PET-OMat-S (machine-learned potential) run on Ag2Cu3Al5 in C2/m, #12 (remark: without LO-TO splitting) finished: top zone-centre optical mode = 330 cm-1
r²SCAN+rVV10 run on CrTiHfN3 in Imm2, (010) surface, 8.6 Å film finished: net magnetic moment μ = 0.40 μ_B/atom
DFT-PBEsol run on ordered K0.5Na0.5LiTe in Pmma, #51 finished: unit-cell edge length a = 6.556 Å, b = 6.587 Å, c = 7.489 Å, D_calc = 3.401 g/cc, average nearest-neighbor distance ⟨dNN⟩ = 2.983 Å, shortest nearest-neighbor distance = 2.791 Å
SCAN run on SnO2, (001) film, about 8 Å thick finished: calculated lowest direct band-gap energy E_dir = 1.065 eV